r2SCAN+D3(BJ) gives BiSb3S2Te4 (#6) (remark: doubtful) a directional harmonic mean hole mass ⟨1/mh*⟩⁻¹ of 0.191 m_e.